Simulation summary

* Mg3Cd3Se4Te2 (space group P3m1, trigonal), As atom occupying a Te lattice site (As_Te) (next to 4 Cd), substitution level 1/8: r²SCAN (remark: doubtful: the moment doesn't fit the electron count, so bands are partly filled on this k-mesh) net magnetic moment of the simulation cell (spin only) 0.556 μB, largest single-site spin moment (m_max) 0.170 μB